Calculated properties

Q: What does PET-OMat-S (machine-learned potential) give for a neutral antimony antisite on the phosphorus site (SbP) in trigonal InAlPSb (P3m1, trigonal) (36-site supercell, all Δμ = 0 relative to the elemental phases)?
A: The formation energy E_f is 0.2 eV.

Q: What does r²SCAN+D4 give for a neutral vacancy on the boron sublattice (VB) in orthorhombic GaAl2BAs4 (Pmm2, orthorhombic) (64-site supercell, all Δμ = 0 relative to the elemental phases) (remark: doubtful: it includes the strain energy of another functional's geometry)?
A: The formation energy E_f is 1.9 eV.

Q: What does DFT (LDA) give for a neutral vacancy on the calcium sublattice (VCa) in cubic Ca6ZrSe8 (Fm-3m, cubic) (30-site supercell, all Δμ = 0 relative to the elemental phases) (remark: doubtful: it includes the strain energy of another functional's geometry)?
A: The formation energy E_f is 6.6 eV.

Task: estimate the r²SCAN+rVV10 result for a neutral Mg interstitial in MgY2Ni (P4/mmm) (32-atom cell, from the pure elements).
Answer: formation energy E_f 1.1 eV

Q: What does DFT-PBEsol give for a neutral vacancy on the silver sublattice (VAg) (site 4 of 5) in hexagonal PtAg15 (P-6m2, hexagonal) (32-atom simulation cell, Pt-rich chemical potentials)?
A: The formation energy E_f is 0.9 eV.

Q: What does optPBE-vdW give for a neutral Rh vacancy (site 3 of 3) in Rh5Ni2 (I4/mmm) (35-atom cell, Ni-rich) (remark: doubtful: it includes the strain energy of another functional's geometry)?
A: The formation energy E_f is 1.3 eV.

Task: estimate the DFT-HSE06 result for a neutral S interstitial in Cd6SSe2Te3 (P-4m2) (24-atom cell, from the pure elements).
Answer: formation energy E_f 1.2 eV

Task: estimate the optB86b-vdW result for a neutral copper antisite on the germanium site (CuGe) in orthorhombic CaCu2GaGe (Imm2, orthorhombic) (25-site supercell, all Δμ = 0 relative to the elemental phases) (remark: doubtful: it includes the strain energy of another functional's geometry).
Answer: formation energy E_f 1.0 eV

Task: estimate the DFT-r2SCAN result for a neutral vacancy on the tungsten sublattice (VW) in orthorhombic WNi2 (Immm, orthorhombic) (27-atom simulation cell, Ni-rich chemical potentials).
Answer: formation energy E_f 2.2 eV

Task: estimate the r²SCAN+D3(BJ)-ATM result for a neutral tungsten antisite on the molybdenum site (WMo) (site 2 of 2) in monoclinic TaWMo2S8 (Pm, monoclinic) (24-site supercell, all Δμ = 0 relative to the elemental phases).
Answer: formation energy E_f 0.2 eV

Task: estimate the rev-vdW-DF2 result for a neutral Bi vacancy (site 2 of 2) in SnGeBi2Te5 (R3m) (36-atom cell, from the pure elements) (remark: doubtful: it includes the strain energy of another functional's geometry).
Answer: formation energy E_f 1.6 eV

Q: What does N12 give for a neutral vacancy on the nitrogen sublattice (VN) in tetragonal AcZn2PN4 (I-42m, tetragonal) (32-site supercell, all Δμ = 0 relative to the elemental phases) (remark: doubtful: it includes the strain energy of another functional's geometry)?
A: The formation energy E_f is 3.1 eV.